With PBE, we obtain for AgBiO2 [#26] a harmonic average of the effective mass of holes over crystal directions of 0.821 m_e, a G_VRH of 12.46 GPa, a Hill-averaged Young's modulus of 34.20 GPa, a Poisson's ratio (Hill) of 0.372 and a polycrystalline P-wave velocity of 2.667 km s⁻¹.

Calculations on an atomically thin sheet of hexagonal gallium(II) sulfide (2 layers thick) with LDA yield a harmonic average of the effective mass of holes over crystal directions of 3.233 m_e.

Calculations on an atomically thin sheet of ordered InBr0.5I0.5 [#38] (1L) with LDA yield a harmonic average of the effective mass of holes over crystal directions of 0.493 m_e.

Calculations on ordered Hf0.5Zr0.25Ti0.25S2 [#12] with PBE+D3(BJ) yield a harmonic average of the effective mass of holes over crystal directions of 0.587 m_e.

With PBEsol, we obtain for Ba2GaVO6 [#225] (remark: doubtful) a harmonic average of the effective mass of holes over crystal directions of 1.252 m_e.

With PBEsol, we obtain for ordered Mg0.25Zn0.5Cd0.25O [#6] a harmonic average of the effective mass of holes over crystal directions of 0.492 m_e, a G_VRH of 27.53 GPa, a Hill-averaged Young's modulus of 76.45 GPa, a highest Γ-point phonon frequency of the simulation cell of 587.2 cm⁻¹, an energy of mixing ΔE_mix (reference states: MgZn3O4 and MgCd3O4, both in space group Amm2) of 19.04 meV per atom and a Poisson's ratio (Hill) of 0.389.

With LDA, we obtain for a sheet of monoclinic InSe [C2/m] (4 layers) a harmonic average of the effective mass of holes over crystal directions of 1.006 m_e.

With PBE+D3, we obtain for CaMgRb2F6 [Fm-3m] (remark: doubtful) a harmonic average of the effective mass of holes over crystal directions of 3.402 m_e.

With LDA, we obtain for BiSbBr6 [#5] a harmonic average of the effective mass of holes over crystal directions of 2.099 m_e, a G_VRH of 6.97 GPa, a Hill-averaged Young's modulus of 18.28 GPa and a highest Γ-point phonon frequency of the simulation cell of 190.1 cm⁻¹.

With LDA, we obtain for an atomically thin sheet of InSbSeTe2 [#160] (2 layers thick) (remark: doubtful: the gap is so narrow that the bands may be inverted) a harmonic average of the effective mass of holes over crystal directions of 0.275 m_e.

With PBE, we obtain for Sc4O3SeS2 [#5] a harmonic average of the effective mass of holes over crystal directions of 0.691 m_e, a G_VRH of 42.73 GPa, a Hill-averaged Young's modulus of 113.4 GPa, a highest Γ-point phonon frequency of the simulation cell of 433.4 cm⁻¹, an energy of mixing ΔE_mix (reference states: Sc4O3S3 and Sc4O3Se3, both in space group R32) of 1.939 meV per atom and a Poisson's ratio (Hill) of 0.327.

With LDA, we obtain for MgZnGe2O4 [Pm] a harmonic average of the effective mass of holes over crystal directions of 4.883 m_e.